Calculated properties

Task: estimate the PET-MAD-S 1.6+D3(BJ) (machine-learned potential) result for Zr2TiS3Se3 (R3).
Answer: incompressibility 37 GPa

Task: estimate the DFT-PBEsol result for CrFe2Si3 (Cmmm).
Answer: incompressibility 172 GPa